Calculated properties

Formula, Symmetry, System, Method, Remark, Lattice strain Δd/d0 of the (110) planes [%]
Ruddlesden-Popper CoLa2O4, I4/mmm, (110) plane strained biaxially by +2%, DFT (PBE), -, -1.988
tetragonal ordered Hf0.25Zr0.75O2, P-4m2, (110) plane strained biaxially by -0.8%, DFT (PBEsol), -, 0.324
macedonite (lead(II) titanate), -, (110) plane strained biaxially by +1%, DFT (PBEsol), -, -0.534
tetragonal Fe-Co-Pd compound FeCo2Pd, P4mm, (110) plane strained biaxially by +2.4%, DFT (PBE), -, -3.058
Ag2NiSn, P4/nmm, +2% biaxial strain in the (110) plane, DFT (PBEsol), -, -2.275
tetragonal ordered CdTe0.5Se0.5, P-4m2, (110) plane strained biaxially by -2.4%, r2SCAN meta-GGA, -, 3.258
tetragonal ZrNbSi2O8, I-4m2, (110) plane strained biaxially by -3%, DFT (PBEsol), -, 3.989
tetragonal ordered Sn0.25Si0.75, P-4m2, (110) plane strained biaxially by +2%, DFT (PBE), -, -1.609
tetragonal titanium nickel silicide TiNiSi2, P4/mmm, (110) plane strained biaxially by +0.75%, DFT (PBEsol), -, -0.544
tetragonal Nb-W compound NbW, I41/amd, (110) plane strained biaxially by -3%, DFT (PBE), -, 3.381
TaNbC2, P4/mmm, +1.5% biaxial strain in the (110) plane, DFT (PBEsol), -, -0.489
ZrO2, P42/nmc, +1% biaxial strain in the (110) plane, DFT (PBEsol), -, -0.419
tetragonal ZrHfAs3Se, P4mm, (110) plane strained biaxially by +1%, DFT-LDA, -, -0.497
tetragonal tungsten rhenium oxide WReO6, P4/mmm, (110) plane strained biaxially by +3%, DFT (PBE), -, -2.276
tetragonal lanthanum zinc titanium oxide La2ZnTi3O10, I-4m2, (110) plane strained biaxially by -0.8%, DFT (PBE), -, 0.603
Pb2SSe, P4/mmm, +2.4% biaxial strain in the (110) plane, DFT-LDA, -, -0.403
tetragonal cobalt nickel silicide CoNi2Si6, I4/mmm, (110) plane strained biaxially by -0.5%, DFT (PBE), -, 0.561
tetragonal ordered Cd0.5Zn0.5S, P-4m2, (110) plane strained biaxially by +0.5%, DFT (PBE), -, -0.650
YTaAg3Ga3, P-4m2, +1.5% biaxial strain in the (110) plane, r2SCAN meta-GGA, -, -1.381
tetragonal Mn-Au-In compound Mn2AuIn, P4/mmm, (110) plane strained biaxially by -1%, DFT (PBE), -, 0.574
tetragonal perovskite barium metatitanate, -, (110) plane strained biaxially by +1%, DFT (PBE), -, -0.466
L12 Pt3Ni, -, (110) plane strained biaxially by -2.4%, DFT (PBE), doubtful, 3.032
tetragonal HfGeSi2O8, I-4m2, (110) plane strained biaxially by +2%, DFT (PBEsol), -, -2.251
tetragonal Th-Au-Al compound ThAu2Al2, P4/nmm, (110) plane strained biaxially by +1.5%, r2SCAN meta-GGA, -, -1.367
ZrMnAuIn, P4mm, +2% biaxial strain in the (110) plane, DFT (PBE), -, -1.395
VF2Cl, P4/mmm, +1.5% biaxial strain in the (110) plane, DFT (PBE), -, -1.329
Pt5InP, P4/mmm, +0.5% biaxial strain in the (110) plane, DFT (PBE), -, -0.357
tetragonal strontium hafnium titanium oxide Sr3HfTi2O9, P4/mmm, (110) plane strained biaxially by +0.8%, r2SCAN meta-GGA, -, -0.510
tetragonal Mn-Fe-Pt-Ni compound MnFePtNi9, P4mm, (110) plane strained biaxially by +1%, DFT (PBE), -, -0.637
Rb2CaH4, I4/mmm, -2% biaxial strain in the (110) plane, r2SCAN meta-GGA, -, 0.997
Ni2PCl, P-4m2, +1.6% biaxial strain in the (110) plane, DFT (PBE), -, -2.753
tetragonal Ce-Pd-Ga compound CePd2Ga2, P4/nmm, (110) plane strained biaxially by +1.5%, DFT (PBEsol), -, -2.311